Task: estimate the r²SCAN on HSE06 geometries result for the Te(O) defect in monoclinic ZrO2 (P21/c) (charge +1, spin 1/2, on the O site with 3 Zr at a mean 2.09 Å, about C1 symmetry, nucleus: Zr with 6 O at 2.04 to 2.31 Å and 1 Te at 2.71 Å, 2.71 Å from the atom with the most spin) (remark: this charge is never the stable one; the isotropic part is numerically unsure by about 3 MHz; the isotropic part lacks core polarization; in a test radical the isotropic part was over 25% off the all-electron value).
Answer: ⁹¹Zr isotropic hyperfine coupling constant -61.0 MHz

Task: estimate the r²SCAN on HSE06 geometries result for the Y(Hf)–F(O) pair in HfZrO4 (Pc) (polar orthorhombic phase, Hf and Zr in alternate (001) planes, charge -1, spin 1/2, on the O site with 1 Hf and 2 Zr at a mean 2.11 Å, about C1 symmetry, nucleus: Zr with 6 O at 2.11 to 2.39 Å and 1 F at 2.18 Å, with the most spin) (remark: hardly checked against measurements for such a metal; this charge is never the stable one; much of the isotropic part may be the PAW potential's error; the isotropic part is numerically unsure by about 3 MHz; the orbital term is left out, and may be large; the isotropic part lacks core polarization; in a test radical the isotropic part was over 25% off the all-electron value).
Answer: ⁹¹Zr isotropic hyperfine coupling constant 64.2 MHz